Computed values

When a Ga atom (neighbours O at 1.83, 1.85, 1.88 and 1.93 Å; nearest metal Zn at 3.10 Å; 2.61 Å from the defect) at interstitial H (charge 0; as H on metal; nearest metals Zn at 1.7 Å, Zn at 1.8 Å, Ga at 2.6 Å, Ga at 3.3 Å and Zn at 3.3 Å) in InGaZnO4 (amorphous, low density, 5.53 g/cm³) is calculated with HSE06 on r²SCAN geometries (remark: a learned potential made the glass; this form is never the stable one in HSE06), the integrated s spin density within the atom's PAW sphere is -0.001 electrons, the atomic p spin population (PAW sphere) is -0.002 electrons and the net spin of d character in the atom's projector augmented-wave sphere is 0.001 electrons.